First-principles data

* Si$_{2}$CGe (space group P6$_{3}$mc), neutral Ge-on-Si antisite (Ge$_\text{Si}$) (4-fold site), 32-atom cell, from the pure elements: DFT-r2SCAN (remark: doubtful: it includes the strain energy of another functional's geometry) E$_{form}$ 0.54 eV
* TiVSi$_{4}$ (110) (space group F222), 8.1 Å film: DFT-r2SCAN density of states within about 0.2 eV of the Fermi energy 0.606 states/eV per atom
* mercuric sulfide (10-10) (space group P6$_{3}$mc), 3.6 Å film: DFT-PBE EA 4.20 eV
* ordered Ti$_{0.75}$Zr$_{0.25}$O$_{2}$ (space group P-42m): DFT-PBEsol cell volume per atom 10.0 Å^3/atom
* RuNiSi$_{4}$ (space group P4/mmm): MACE-MPA-0 (machine-learned potential) (remark: doubtful: it relaxed to a cell whose proportions differ from the given one's by over 8%) cell volume per atom 14.4 Å^3/atom
* Al2CS (space group R3m): DFT-PBEsol cell length a 3.433 angstrom, c-axis lattice parameter 18.04 angstrom, volumetric mass density 2.653 g/cm^3, ⟨d$_{NN}$⟩ 2.034 angstrom, mean bond length at the S site for 4-fold coordination 2.373 angstrom
* ordered AlTe$_{0.5}$Se$_{0.5}$, 2D sheet: PBE0@PBE (remark: doubtful) E$_{vac}$ − E$_{VBM}$ 5.94 eV
* titanium(II) sulfide (space group P6$_{3}$/mmc): MACE-MPA-0 (machine-learned potential) ΔH$_{f}$ -1.45 eV per atom; vs experiment: formation enthalpy -65 kcal/mol, or -1.41 eV/atom (298 K)
* Ge3Si (space group P63mc), (10-10) surface, 10.4 Å film, hydrogen-capped: DFT-PBE EA 3.67 eV
* cadmium metastannate, (0001)-oriented film, about 15 Å thick (on the ordered crystal's own axes), with Sr for the outermost Cd: HSE06@PBE theoretical E$_{g}$ 3.23 eV
* ordered NiGe$_{0.25}$Si$_{0.75}$ (space group Pm), As-for-Ge substitution (As$_\text{Ge}$), 1 in 4: DFT (LDA) density of states within about 0.4 eV of the Fermi energy 0.287 states/eV per atom
* InGaSe2 (space group P-3m1): DFT (LDA) lowest optical phonon frequency at Γ (imaginary shown as negative) 13.04 cm⁻¹